DFT results

BiIn3Te2 [I4/mmm] by HSE06 with spin-orbit coupling → HSE06 band gap reduction due to spin-orbit coupling 0.00 eV, Eg (HSE06, no SOC) 0.00 eV
Ca3Bi2O [Cmcm] by HSE06 with spin-orbit coupling → HSE06 band gap reduction due to spin-orbit coupling 0.00 eV
Te2Se [P6_3mc] by HSE06 with spin-orbit coupling → HSE06 band gap reduction due to spin-orbit coupling 0.54 eV, Eg (HSE06, no SOC) 0.54 eV
BaCu3S3 [Pm-3n] by HSE06 with spin-orbit coupling → HSE06 band gap reduction due to spin-orbit coupling 0.00 eV
Cu3SbTe4 [I-42m] by HSE06 with spin-orbit coupling → HSE06 band gap reduction due to spin-orbit coupling 0.00 eV